First-principles data

Task: estimate the r2SCAN on r2SCAN+rVV10 geometries result for a surface W atom (bonded to 10 W, and to N and C of the adsorbate; 0.1 Å above the adsorbate-free surface's top heavy atom) beside reacted Hf(NMe2)4 (split into C8H23HfN4 (on W) and H (on W)) on bare W(110) (coverage 0.88 per nm²) (remark: other products may be lower).
Answer: ground-state partial charge on W from Bader analysis 0.23 e and Q_Bader of W (final state, incl. core-hole charge) -0.37 e